Simulation summary

Compound & Case & Theory & Remark & Mean Bader charge of Te [e] & Mean Bader charge of Hf [e] & Mean Bader charge of O [e] \\
\hline
orthorhombic antipolar HfO2 (space group No. 61, Pbca) containing tellurium on 3.12% of its cation sites & zero external stress, random alloy modelled by one Hf31TeO64 SQS & r²SCAN+rVV10 & - & 2.48 & 2.73 & -1.36 \\
HfO2, tetragonal, S.G. P42/nmc, 6.25% of cation sites occupied by Te & zero external stress, random alloy modelled by one Hf30Te2O64 SQS & r²SCAN+rVV10 & the tetragonal cell is distorted, and is tetragonal only on average & 2.48 & 2.73 & -1.36 \\